Simulation summary

harmonic transition-state theory on rev-vdW-DF2 gives the reaction Al(EtCp)I2* → Al(EtCp)I* + I* on Al/Co-terminated CoAl(110) (remark: this method missed its lab check on barriers; a bond is so stretched that an adsorbate may be little more than its pieces; the barrier may be far too high, as the path may not begin at the reactant's lowest pose) a log10(kf/s⁻¹) at 200 °C of 6.2, a log10(kf/s⁻¹) at 300 °C of 7.3 and a log10(kf/s⁻¹) at 400 °C of 8.1.